First-principles data

When Cu impurity at the Σ7 (321)[1̄11] symmetric tilt grain boundary of face-centered cubic Al (1 solute atom per 1.19 nm²) is calculated with r2SCAN (remark: not checked against measurements), the FS segregation energy with the solute staying at the site exposed by cleavage, substitutional site in bulk Al as zero (negative = bound) is -0.08 eV.